Calculated properties

B2Al3In3Sb4As4 (C2)
functional: r²SCAN
average distance from Al to its 4 nearest neighbors: 2.588 Å
average distance from In to its 4 nearest neighbors: 2.696 Å

Ti2TaRu3 (Cmmm)
functional: vdW-DF3-opt1
N(E) within ~0.2 eV of E$_F$: 0.679 states/eV per atom

Al$_4$Ni$_2$RhIr (P4/mmm)
functional: DFT-LDA
N(E) within ~0.4 eV of E$_F$: 0.399 states/eV per atom

Ga$_3$InP$_4$ (P$\bar{4}$m2), neutral P antisite on the In site, 32-atom supercell, referenced to the pure elements
functional: r2SCAN+D4
defect formation enthalpy ΔH$_f$: 2.7 eV

AlZn$_2$Rh$_4$Ti (P4/mmm), Ta replacing Ti, 1 out of 4
functional: r²SCAN
N(E) within ~0.4 eV of E$_F$: 0.213 states/eV per atom

Ga$_6$AlInSb$_8$ (Pm), pair arrangement: intermediate
functional: TPSSh
remark: doubtful: it includes the strain energy of another functional's geometry
energy change ΔE on forming the pair from isolated defects: 0.004 eV

Ga$_2$Mo$_2$Ti(100) surface (P4/mbm), 16.7 Å thin film
functional: DFT-LDA
workfunction: 4.6 eV

WNb$_2$TaS$_8$ (R3m), Br replacing S (site 5 of 8), 1 out of 24
functional: r²SCAN
N(E) within ~0.4 eV of E$_F$: 0.489 states/eV per atom

Mo$_2$LaRbO$_8$ (P4/nnc), Ca replacing Rb, 1 out of 4
functional: r²SCAN
lattice parameter a: 6.046 Å
cell parameter along the c axis: 10.00 Å
avg. dopant–NN distance (8 neighbors): 2.519 Å
relative change in mean atomic volume: -7.252 %

D019 YMg$_3$ (P6$_3$/mmc), neutral Mg vacancy defect, supercell size: 24 atoms
functional: r²SCAN
mean outward relaxation of the nearest neighbours around the defect: 0.005 Å
largest displacement magnitude among host-lattice atoms: 0.338 Å

GaRh$_2$CaSi(100) surface (I4mm), 4.1 Å thin film
functional: HSE
workfunction: 4.0 eV

Rh$_3$CaO$_4$ (Pm$\bar{3}$n), neutral Ca antisite on the Rh site, 32-atom supercell, referenced to the pure elements
functional: HSE
remark: doubtful: it includes the strain energy of another functional's geometry
defect formation enthalpy ΔH$_f$: -2.5 eV